Relaxed structures from a DFT study of randomly placed F atoms on N sites in TiN (Fm-3m); 2.9 per 100 lattice sites, or 6% of the N sites

They can include metastable forms, forms that only their symmetry keeps from distorting, and reference structures, such as a clean host or a free molecule. Many lattices were held, and may come from another functional. Learned potentials proposed many of the starting structures, and made any amorphous part.

A periodic cell (6 F, 98 N and 104 Ti atoms), relaxed in PBEsol with the lattice free:
208
Lattice="6.3399 -8.4545 6.3438 -10.5763 -6.3482 0.0002 4.2259 -6.3402 -10.5713" pbc="T T T"
Ti -2.135 -10.554 -8.652
N -4.24 -14.806 -8.459
N -4.215 -10.558 -8.476
N -0.023 -10.564 -8.451
Ti 2.119 -10.566 -8.472
N -2.133 -8.467 -8.46
N 2.12 -8.464 -8.465
Ti 4.241 -8.47 -8.46
Ti 2.124 -6.37 -8.457
N 4.23 -6.358 -8.451
Ti -4.235 -12.676 -8.43
N -2.125 -12.666 -8.428
Ti -0.022 -12.642 -8.443
Ti -0.011 -8.475 -8.425
Ti 0.02 -14.811 -6.538
Ti 2.115 -4.234 -6.53
Ti -4.251 -14.807 -6.364
Ti -4.404 -10.585 -6.374
Ti 0.19 -10.576 -6.363
N 2.143 -10.566 -6.35
N 6.321 -10.573 -6.351
Ti 2.107 -8.426 -6.384
Ti -2.119 -16.878 -6.344
N 0.018 -16.898 -6.3
N -2.098 -14.838 -6.314
N 2.096 -14.825 -6.312
Ti -2.097 -12.892 -6.328
N -4.218 -12.676 -6.342
N -0.015 -12.69 -6.33
Ti 2.116 -12.722 -6.342
N 4.227 -12.682 -6.342
Ti 6.318 -12.684 -6.348
N -6.399 -10.584 -6.327
F -2.103 -10.578 -6.35
Ti 4.197 -10.56 -6.345
N -4.213 -8.515 -6.305
N -0.005 -8.473 -6.338
N 4.217 -8.458 -6.348
Ti -2.082 -8.276 -6.346
Ti 4.203 -6.355 -6.319
Ti 0.023 -6.337 -6.337
N 2.11 -6.321 -6.332
N -2.107 -12.686 -4.253
N 2.098 -12.652 -4.27
N 4.204 -6.32 -4.262
Ti 2.09 -19.226 -4.227
N -0.013 -19.069 -4.234
Ti -0.201 -17.105 -4.228
N -2.157 -16.915 -4.223
Ti 4.414 -16.903 -4.222
N 6.371 -16.904 -4.225
F 2.028 -16.842 -4.234
F 0.066 -14.887 -4.226
N -4.268 -14.81 -4.226
Ti -2.326 -14.799 -4.206
N 4.261 -14.793 -4.239
Ti 6.326 -14.769 -4.229
N 8.442 -14.813 -4.229
Ti 10.541 -14.787 -4.234
Ti 2.294 -14.641 -4.229
Ti -4.21 -12.673 -4.24
Ti 4.253 -12.673 -4.231
N 6.339 -12.685 -4.228
Ti 8.437 -12.711 -4.229
Ti -0.044 -12.481 -4.247
Ti -6.17 -10.556 -4.205
N -4.194 -10.565 -4.238
N 4.237 -10.57 -4.227
Ti 6.355 -10.605 -4.229
N -0.042 -10.539 -4.247
Ti 2.119 -10.546 -4.214
N -6.363 -8.47 -4.228
N -2.124 -8.468 -4.242
Ti -0.043 -8.487 -4.237
N 2.117 -8.477 -4.233
Ti 4.271 -8.475 -4.227
Ti -4.216 -8.438 -4.23
Ti 2.085 -6.53 -4.23
N -4.225 -6.326 -4.234
Ti -2.135 -6.347 -4.209
N 0.001 -6.333 -4.233
Ti -0.181 -4.218 -4.216
F 2.111 -4.222 -4.208
Ti -2.157 -10.558 -4.034
Ti 2.101 -12.704 -2.299
Ti 4.203 -6.323 -2.312
N 0.011 -16.897 -2.162
Ti -2.11 -12.719 -2.155
Ti 0.015 -19.033 -2.121
Ti -2.119 -16.885 -2.108
Ti -4.267 -14.798 -2.081
N -2.101 -14.804 -2.134
N 2.095 -14.81 -2.136
Ti 4.201 -14.802 -2.12
N 6.342 -14.802 -2.112
N -4.262 -12.689 -2.095
N 0.016 -12.705 -2.118
N 4.205 -12.681 -2.11
Ti 6.318 -12.678 -2.114
N 8.448 -12.688 -2.148
N -6.372 -10.589 -2.108
Ti -4.269 -10.58 -2.088
N -2.121 -10.569 -2.075
Ti 0.033 -10.583 -2.092
N 2.116 -10.586 -2.082
Ti 4.204 -10.571 -2.117
N 6.326 -10.565 -2.109
N -8.461 -8.482 -2.134
Ti -6.363 -8.479 -2.142
N -4.233 -8.457 -2.106
Ti -2.115 -8.434 -2.121
N -0.005 -8.45 -2.114
Ti 2.115 -8.433 -2.097
N 4.215 -8.431 -2.095
Ti -4.25 -6.355 -2.112
N -6.352 -6.345 -2.122
N -2.121 -6.337 -2.11
Ti 0.011 -6.314 -2.14
N 2.123 -6.322 -2.12
Ti -2.097 -4.227 -2.106
N 0.024 -4.227 -2.129
Ti 0.021 -2.144 -2.126
Ti 2.115 -16.923 -1.932
Ti 0.029 -14.789 -1.922
Ti 2.127 -4.244 -1.915
N -2.127 -16.936 0.021
Ti -0.039 -16.931 0.013
Ti 2.108 -14.959 0
N -4.253 -14.781 0.008
Ti -2.136 -14.826 -0.023
N 0.005 -14.772 0.039
N 4.221 -14.745 0.005
Ti -4.048 -12.678 -0.002
N -2.125 -12.683 -0.001
Ti -0.199 -12.657 0
F 2.071 -12.678 -0.003
Ti 4.396 -12.679 -0.014
N 6.39 -12.682 0.013
N -4.254 -10.582 0.004
N 0.009 -10.579 0.003
N 4.218 -10.621 -0.001
Ti 6.367 -10.572 0.012
Ti -2.131 -10.531 -0.003
Ti -6.331 -10.385 -0.005
Ti 2.098 -10.381 0.006
Ti 4.244 -8.636 0.002
Ti -0.024 -8.472 0.001
Ti -8.488 -8.432 0.002
N -6.345 -8.433 0.001
Ti -4.209 -8.449 0.021
N -2.117 -8.444 -0.006
N 2.118 -8.409 0.008
N -8.462 -6.378 0.002
Ti -6.32 -6.377 -0.004
N -4.214 -6.351 0.004
Ti -2.101 -6.352 -0.003
N -0.038 -6.351 0
Ti 1.928 -6.37 0.002
F 4.252 -6.339 0.008
Ti -4.212 -4.251 -0.017
N -6.363 -4.225 -0.034
N -2.113 -4.234 0
Ti -0.021 -4.219 0.002
N 2.128 -4.241 0.039
Ti -2.13 -2.111 0.009
N -0.016 -2.108 0.001
Ti -2.125 -16.72 2.123
Ti -4.279 -14.786 2.11
N -2.126 -14.774 2.113
Ti 0.028 -14.786 2.098
N -4.265 -12.695 2.095
N 0.024 -12.681 2.111
N 4.176 -12.681 2.115
N -6.355 -10.597 2.093
Ti -4.271 -10.613 2.106
N -2.119 -10.577 2.078
Ti 0.03 -10.585 2.108
N 2.113 -10.58 2.091
Ti 4.209 -10.556 2.126
N 6.352 -10.577 2.118
Ti -6.368 -8.462 2.126
N -4.233 -8.456 2.08
N 0.005 -8.453 2.111
Ti -2.101 -8.435 2.115
Ti 2.125 -8.43 2.13
N 4.216 -8.433 2.103
N -2.118 -6.336 2.112
Ti 0.005 -6.323 2.13
N 2.127 -6.344 2.104
Ti 2.125 -4.254 2.1
N 0.005 -4.227 2.117
Ti -2.122 -12.725 2.151
Ti 2.128 -12.692 2.304
Ti 4.214 -6.344 2.306
Ti -2.117 -10.557 4.035
N -4.232 -14.816 4.224
Ti -2.122 -14.804 4.23
Ti -4.212 -12.679 4.222
N -0.025 -10.563 4.243
Ti 2.105 -10.56 4.204
N 4.229 -10.576 4.238
Ti -0.017 -8.476 4.215
N 2.115 -8.455 4.227
Ti 4.243 -8.486 4.225
N -2.126 -12.664 4.258
Ti -0.04 -12.659 4.262
N 2.107 -12.686 4.263
N 4.224 -6.345 4.265

A periodic cell (6 F, 98 N and 104 Ti atoms), relaxed in PBEsol with the lattice free:
208
Lattice="-10.5677 0.0029 -6.3413 -4.2301 8.4532 8.4561 4.2307 8.4622 -8.4648" pbc="T T T"
N -6.39 8.484 -12.696
Ti -4.401 8.455 -12.691
N -8.446 4.234 -10.558
N -6.347 6.327 -10.555
Ti -4.221 6.334 -10.591
Ti -6.355 8.447 -10.575
N -4.21 8.461 -10.587
N -0.017 8.46 -10.596
N -6.341 10.573 -10.629
Ti -4.193 10.579 -10.577
Ti -8.464 6.332 -10.547
Ti -2.111 8.441 -10.377
Ti -8.466 10.584 -10.414
Ti -6.317 10.564 -8.651
Ti -8.644 4.22 -8.456
F -6.329 4.245 -8.466
N -8.438 6.329 -8.453
N -4.248 6.331 -8.46
Ti -2.111 6.35 -8.458
Ti -6.342 6.533 -8.472
Ti -8.466 8.473 -8.451
Ti -2.105 10.603 -8.488
Ti -8.449 12.515 -8.458
N -6.35 12.709 -8.505
N -6.343 8.514 -8.444
Ti -4.239 8.47 -8.443
N -2.11 8.467 -8.42
Ti 0.03 8.47 -8.449
N 2.119 8.478 -8.444
N -8.445 10.539 -8.404
N -4.231 10.577 -8.443
Ti -6.356 12.906 -6.544
N -8.447 4.234 -6.362
N -4.234 4.232 -6.357
Ti -8.453 6.342 -6.354
N -6.339 6.3 -6.361
Ti 2.122 8.272 -6.354
Ti -2.112 8.43 -6.363
F 2.098 10.582 -6.355
Ti -10.561 12.714 -6.357
Ti -2.104 12.719 -6.375
N -6.353 14.866 -6.384
Ti -8.429 2.12 -6.347
N -6.333 2.116 -6.343
Ti -2.112 4.229 -6.343
Ti -4.228 6.336 -6.337
N -2.118 6.339 -6.336
Ti -0.016 6.343 -6.331
N 2.106 6.313 -6.345
Ti -6.346 8.287 -6.338
N -8.444 8.475 -6.336
N -4.25 8.479 -6.334
N 0.026 8.472 -6.343
Ti -8.64 10.58 -6.342
F -6.317 10.649 -6.259
Ti -4.037 10.585 -6.335
N -2.11 10.575 -6.342
Ti -0.183 10.572 -6.346
N -8.417 12.693 -6.347
N -4.271 12.675 -6.333
Ti -6.337 4.244 -6.176
Ti -8.442 14.807 -6.156
N 2.108 8.475 -4.254
N -8.414 10.593 -4.251
N 0.013 10.572 -4.257
F -6.339 12.602 -4.325
N -10.61 12.685 -4.273
Ti -10.394 2.136 -4.223
N -8.406 2.095 -4.227
N -4.248 2.088 -4.23
Ti -6.347 2.287 -4.228
N -10.584 4.222 -4.231
Ti -8.47 4.221 -4.241
Ti -4.21 4.212 -4.233
N -2.11 4.239 -4.241
Ti 0 4.231 -4.244
N -6.34 4.279 -4.187
Ti -10.556 6.346 -4.229
N -8.457 6.344 -4.242
N -4.219 6.34 -4.224
N -0.008 6.344 -4.232
Ti -6.336 6.36 -4.212
Ti -2.112 6.351 -4.218
N -6.341 8.416 -4.222
N -2.111 8.448 -4.237
N -10.567 8.452 -4.232
Ti -8.453 8.477 -4.233
Ti -4.224 8.474 -4.228
Ti 0.012 8.458 -4.239
Ti -10.574 10.545 -4.207
Ti -2.116 10.548 -4.193
N -4.271 10.601 -4.244
Ti -8.622 12.68 -4.23
Ti -4.039 12.7 -4.241
N -2.071 12.685 -4.239
Ti 0.013 12.696 -4.237
Ti -10.569 14.813 -4.233
N -8.442 14.798 -4.194
Ti -6.324 14.756 -4.24
N -4.227 14.804 -4.235
Ti -6.337 10.373 -4.039
Ti -10.573 12.685 -2.283
N -6.34 2.084 -2.132
Ti -4.258 2.104 -2.13
N -2.121 2.12 -2.147
Ti 0.009 2.102 -2.126
Ti -10.593 4.245 -2.121
N -8.455 4.233 -2.117
Ti -6.329 4.218 -2.111
N -4.212 4.23 -2.112
N -0.038 4.23 -2.121
Ti -2.1 4.252 -2.122
Ti -8.446 6.335 -2.145
N -6.339 6.336 -2.109
Ti -4.23 6.34 -2.121
N -10.569 6.355 -2.116
N -2.116 6.352 -2.111
Ti -0.001 6.36 -2.136
Ti -6.328 8.444 -2.084
Ti -10.58 8.467 -2.118
N -8.449 8.453 -2.116
N -4.22 8.451 -2.109
Ti -2.121 8.453 -2.116
N -0.008 8.461 -2.119
Ti -12.671 10.59 -2.13
N -10.57 10.589 -2.096
Ti -8.472 10.588 -2.123
N -6.341 10.58 -2.089
Ti -4.218 10.573 -2.121
N -2.115 10.563 -2.108
Ti -0.016 10.573 -2.143
N -8.455 12.683 -2.111
N -4.242 12.683 -2.138
Ti -2.119 12.669 -2.106
N 0.019 12.709 -2.119
N -6.331 14.81 -2.123
Ti -4.213 14.803 -2.134
N -2.146 14.794 -2.124
Ti -0.186 14.802 -2.131
Ti -6.338 12.719 -1.955
Ti -2.123 2.112 -0.195
N -4.211 2.113 0.015
N -0.016 2.117 0.017
Ti -8.453 4.212 0.01
N -6.333 4.237 -0.009
Ti -4.208 4.216 0.008
N -2.116 4.207 0.011
Ti -0.017 4.234 0.01
Ti -6.349 6.338 -0.006
N -4.236 6.345 -0.009
Ti -2.121 6.339 0.003
N 0 6.342 -0.014
F -12.709 6.357 -0.017
Ti -10.37 6.36 -0.033
N -8.41 6.351 -0.01
N -10.582 8.415 -0.047
N -6.33 8.447 0.004
Ti -0.002 8.434 -0.005
Ti -8.435 8.486 0.006
Ti -4.219 8.465 0
N -2.117 8.458 -0.007
Ti -12.703 8.645 0
Ti -10.56 10.42 -0.006
Ti -6.337 10.545 -0.019
N -12.668 10.63 -0.01
N -8.47 10.596 0.003
N -4.214 10.567 0.002
Ti -2.094 10.573 -0.008
N -0.034 10.566 -0.009
Ti -8.284 12.683 0.006
N -6.304 12.68 0.036
Ti -4.239 12.679 -0.008
N -2.124 12.685 -0.006
N -4.23 14.799 -0.001
Ti -2.125 14.801 -0.011
N 0.014 14.807 -0.032
Ti -10.582 8.435 1.936
N -4.205 4.208 2.111
Ti -2.115 4.401 2.104
Ti -8.461 6.342 2.142
Ti -4.226 6.34 2.112
N -6.337 6.351 2.109
N -2.109 6.386 2.066
N -12.68 8.444 2.111
N -8.46 8.459 2.129
Ti -6.329 8.46 2.091
N -4.227 8.461 2.109
Ti -2.123 8.451 2.109
Ti -8.476 10.577 2.127
N -6.343 10.569 2.118
Ti -4.23 10.573 2.114
N -2.12 10.572 2.102
N -4.229 12.684 2.11
Ti -2.122 12.7 2.115
Ti -2.105 6.338 4.054
N -2.123 4.228 4.219
Ti -6.344 6.342 4.215
N -4.208 6.344 4.243
Ti -8.269 8.445 4.218
N -2.126 8.447 4.238
N -6.304 8.459 4.223
Ti -4.236 8.45 4.224
N -4.222 10.572 4.217
F -10.567 8.442 4.256
Ti -6.347 10.585 4.254
N -4.221 8.435 6.334
Ti -6.347 8.454 6.364
Ti -4.236 8.45 8.434

A periodic cell (6 F, 98 N and 104 Ti atoms), relaxed in PBEsol with the lattice free:
208
Lattice="-0.0019 -8.4657 8.4665 -4.2399 8.4583 8.4601 -12.6857 -2.1076 -2.105" pbc="T T T"
Ti -12.659 -2.113 -2.091
Ti -12.682 -4.196 0.009
N -12.675 -2.105 0.01
Ti -10.551 -2.11 0.01
N -8.465 -2.117 -0.005
Ti -6.379 -2.105 -0.002
Ti -12.673 -0.014 0.002
N -10.572 -0.002 0.004
Ti -8.481 -0.003 0.006
N -6.36 -0.034 -0.002
Ti -4.237 -0.006 0.003
N -2.106 0 0.035
Ti -4.233 -2.102 1.932
N -12.644 -4.243 2.147
Ti -10.597 -4.234 2.133
N -8.463 -4.229 2.115
Ti -6.326 -4.227 2.143
Ti -12.687 -2.107 2.111
N -10.568 -2.112 2.121
Ti -8.455 -2.118 2.089
N -6.326 -2.114 2.132
N -2.137 -2.109 2.133
N -12.65 0.014 2.128
Ti -10.603 0.006 2.13
N -8.478 -0.007 2.114
Ti -6.331 0.007 2.143
N -4.228 -0.003 2.123
Ti -2.136 0.005 2.116
N -10.58 2.115 2.125
N -6.329 2.078 2.134
N -2.129 2.11 2.143
F -12.683 -6.336 4.246
Ti -10.382 -6.348 4.247
N -8.433 -6.348 4.241
Ti -6.387 -6.347 4.24
Ti -4.226 -4.431 4.213
N -10.597 -4.242 4.239
Ti -8.478 -4.23 4.235
N -6.326 -4.204 4.2
Ti -10.534 -2.1 4.237
N -8.499 -2.116 4.232
Ti -6.548 -2.085 4.234
F -4.233 -2.133 4.229
Ti -1.914 -2.12 4.249
N -10.578 0.008 4.241
Ti -8.469 -0.009 4.223
N -6.345 -0.007 4.233
Ti -4.232 0 4.224
N -2.131 -0.001 4.229
Ti -14.817 2.101 4.229
N -12.686 2.119 4.239
N -8.508 2.11 4.241
F -4.2 2.129 4.249
Ti -1.919 2.104 4.245
Ti -12.702 4.24 4.244
N -10.592 4.224 4.242
N -2.128 4.201 4.241
N -2.097 -4.173 4.252
Ti -12.685 -4.029 4.259
N -12.675 -2.076 4.251
Ti -12.702 -0.013 4.261
Ti -10.564 2.115 4.25
Ti -6.548 2.082 4.257
N -14.798 4.234 4.252
N -6.331 4.153 4.287
Ti -6.321 -4.23 6.157
N -12.678 -8.444 6.345
Ti -10.587 -8.441 6.341
N -10.595 -6.342 6.341
N -2.09 -6.34 6.336
N -12.684 -4.234 6.346
Ti -10.582 -4.245 6.331
N -4.284 -4.207 6.339
Ti -2.312 -4.222 6.328
N -6.342 -2.115 6.304
N -2.111 -2.124 6.332
N -8.483 0.005 6.347
Ti -6.339 0.01 6.334
N -4.234 0.004 6.339
Ti -2.155 0.017 6.333
N -6.335 2.111 6.335
N -2.147 2.113 6.333
Ti -14.8 4.219 6.35
Ti -10.593 4.22 6.341
Ti -6.337 4.208 6.337
N -4.229 4.211 6.348
N -10.594 6.339 6.346
N -8.463 -8.463 6.359
Ti -4.225 -6.365 6.379
Ti -8.461 -6.33 6.389
N -6.35 -6.343 6.365
N -8.437 -4.229 6.376
N -14.794 -2.101 6.359
Ti -12.698 -2.113 6.378
N -10.59 -2.113 6.352
Ti -8.481 -2.125 6.379
Ti -14.77 0.022 6.351
N -12.689 0.009 6.366
Ti -10.595 0.01 6.351
N -14.808 2.121 6.351
Ti -12.698 2.135 6.362
N -10.587 2.116 6.355
Ti -8.478 2.12 6.375
N -12.698 4.235 6.353
N -8.475 4.225 6.357
N -14.802 6.349 6.359
Ti -12.705 6.341 6.352
Ti -8.482 6.338 6.361
N -6.352 6.345 6.375
Ti -12.695 -6.336 6.55
Ti -4.233 -2.101 6.543
Ti -4.23 2.1 6.539
Ti -6.381 -1.929 8.289
N -4.255 -6.329 8.436
Ti -2.079 -6.332 8.447
Ti -2.093 -2.117 8.437
N -6.357 0.054 8.419
Ti -6.378 2.129 8.447
N -8.475 6.339 8.435
Ti -6.379 -6.54 8.454
Ti -10.543 -6.364 8.473
N -12.685 -6.349 8.506
N -8.441 -6.331 8.473
N -14.762 -4.219 8.475
Ti -12.683 -4.209 8.476
N -10.617 -4.232 8.472
Ti -8.655 -4.219 8.472
Ti -4.053 -4.219 8.486
N -2.062 -4.228 8.456
Ti -14.813 -2.082 8.468
N -12.69 -2.102 8.471
Ti -10.568 -2.097 8.456
N -8.429 -2.128 8.492
N -4.281 -2.132 8.525
N -14.795 0.013 8.475
Ti -12.698 0.001 8.475
N -10.594 0.007 8.462
Ti -8.494 -0.008 8.478
Ti -4.207 -0.016 8.479
Ti -14.78 2.118 8.471
N -12.687 2.113 8.464
Ti -10.594 2.117 8.453
N -8.489 2.117 8.464
N -4.225 2.119 8.491
N -14.804 4.235 8.465
Ti -12.694 4.227 8.465
N -10.582 4.23 8.468
Ti -8.475 4.221 8.466
N -6.356 4.231 8.465
Ti -4.231 4.253 8.496
Ti -6.332 6.323 8.452
N -4.226 6.349 8.467
F -6.349 -4.159 8.55
Ti -4.232 -6.355 10.383
Ti -6.355 0.185 10.4
Ti -12.687 -6.318 10.569
Ti -8.472 -6.347 10.56
Ti -14.798 -4.253 10.619
Ti -2.146 -4.268 10.617
N -12.694 -4.226 10.597
Ti -10.576 -4.243 10.611
N -8.41 -4.215 10.565
N -4.277 -4.236 10.588
N -14.765 -2.112 10.591
Ti -12.693 -2.112 10.587
N -10.629 -2.119 10.582
Ti -8.661 -2.129 10.58
F -6.365 -2.118 10.581
Ti -4.041 -2.113 10.564
Ti -14.827 0.037 10.606
N -12.702 0.003 10.58
Ti -10.572 0.007 10.568
N -8.418 -0.028 10.591
N -4.285 -0.021 10.599
N -14.816 2.126 10.604
Ti -12.697 2.114 10.56
N -10.584 2.113 10.572
Ti -8.475 2.105 10.558
N -6.353 2.14 10.585
Ti -4.22 2.095 10.565
Ti -6.387 4.231 10.584
N -4.233 4.239 10.55
N -8.473 4.25 10.586
Ti -6.331 -4.438 10.791
Ti -4.213 4.213 12.505
F -6.356 -0.07 12.637
Ti -8.486 -4.211 12.694
Ti -4.219 -4.037 12.693
Ti -14.81 -2.103 12.717
N -12.694 -2.121 12.709
Ti -10.577 -2.145 12.709
N -8.431 -2.098 12.686
N -4.28 -2.064 12.671
N -14.818 0.022 12.705
Ti -12.681 -0.026 12.7
N -10.616 -0.012 12.691
Ti -8.651 -0.002 12.674
Ti -4.043 -0.023 12.682
N -8.462 2.05 12.691
N -4.248 2.102 12.701
Ti -6.311 2.299 12.725
Ti -6.373 -2.298 12.884
Ti -4.221 -2.093 14.816
Ti -10.58 -0.011 14.803
N -8.456 -0.016 14.79
N -4.268 -0.04 14.798
Ti -4.246 1.913 14.798
Ti -6.375 0.006 15.001
